{"formula": "hexagonal V2AlC", "sg": "P6_3/mmc", "case": "Bi_{C} defect", "xc": "r2SCAN", "magnetic moment of Bi [μB]": 0, "relaxation volume [Å³]": 31.2, "shortest Bi-V distance [Å]": 2.40, "shortest Bi-C distance [Å]": 3.03, "shortest Bi-Al distance [Å]": 3.11}